At the DFT-r2SCAN level, an O atom (bonded to 2 Ga and 1 Zn at 1.85 to 1.96 Å) in a-InGaZnO (In:Ga:Zn = 1:3:6) (quenched, defect-free, sample ID 8) (remark: such values missed their lab check; a learned potential made the glass) shows a C_Q(¹⁷O) of 4.95 MHz and an EFG asymmetry parameter η of 0.68.